PbCe2Cl2 (P-3m1) | r2SCAN+rVV10 | sizes of spin moments (with spin-orbit coupling, Ce) 1.06 μB
HfCo4Pd (F-43m) | DFT (r2SCAN) | sizes of spin moments (with spin-orbit coupling, Hf) 0.35 μB | sizes of spin moments (with spin-orbit coupling, Co) 1.83 μB | net spin moment (with spin-orbit coupling) 6.35 μB per formula unit
Ba2BiPtO6 (#225) | DFT (r2SCAN) | sizes of spin moments (with spin-orbit coupling, Pt) 0.05 μB | net spin moment (with spin-orbit coupling) 0.14 μB per formula unit
Zr4FeAu (#124) | DFT (r2SCAN) | sizes of spin moments (with spin-orbit coupling, Fe) 1.27 μB
Gd3Pd6Sb5 (#59) | DFT (r2SCAN) | sizes of spin moments (with spin-orbit coupling, Gd) 7.09 μB | net spin moment (with spin-orbit coupling) 7.17 μB per formula unit
Sc2HfAs2 (#127) | DFT (r2SCAN) | sizes of spin moments (with spin-orbit coupling, Sc) 0.19 μB
Y4CoSn (C2/c) | DFT (r2SCAN) | sizes of spin moments (with spin-orbit coupling, Y) 0.15 μB | sizes of spin moments (with spin-orbit coupling, Co) 1.12 μB
TaNi4Ir (#216) | DFT (r2SCAN) | sizes of spin moments (with spin-orbit coupling, Ni) 0.40 μB | sizes of spin moments (with spin-orbit coupling, Ir) 0.24 μB | net spin moment (with spin-orbit coupling) 1.61 μB per formula unit
KPaTe2Cl (#11) | r2SCAN+rVV10 | sizes of spin moments (with spin-orbit coupling, Pa) 0.88 μB
W4Cr5 (#139) | DFT (r2SCAN) | sizes of spin moments (with spin-orbit coupling, W) 0.45 μB
V4FeIr5 (#123) | DFT (r2SCAN) | sizes of spin moments (with spin-orbit coupling, V) 0.81 μB | sizes of spin moments (with spin-orbit coupling, Fe) 3.24 μB
Cs2Np2O7 (#12) | DFT (r2SCAN) | sizes of spin moments (with spin-orbit coupling, Np) 0.79 μB